First-principles data

Crystal  Space group  System  Theory  Result
ZnSiO3  Pnc2  (010) surface, 14.4 Å film  HSE06 hybrid DFT  E_surf 0.74 J/m^2
Nb2RuCo3  P63/mmc  Ir substituting for Ru, 1 in 6  DFT (PBEsol)  D(E) averaged from about 0.4 eV below to about 0.4 eV above EF 1.287 states/eV per atom; near-EF spin polarization -3.50 %; total spin magnetic moment of the cell 5.772 Bohr magnetons; largest on-site spin moment 0.284 Bohr magnetons
Cd₃S₄Se₃Zn₄  R3m  neutral Se vacancy defect (Vac_Se) (site 1 of 3), 42-atom supercell  HSE06 hybrid DFT  average nearest-neighbor outward relaxation at the defect site -0.123 Å; maximum host-atom displacement Δr_max 0.800 Å
Ge₄N₈SiSn  F4̄3m  neutral Sn-on-Ge antisite defect (Sn_Ge), 28-atom supercell  HSE06 hybrid DFT  computed largest energy gap near the Fermi level 3.053 eV; computed HOMO-LUMO energy gap ΔEHL 3.053 eV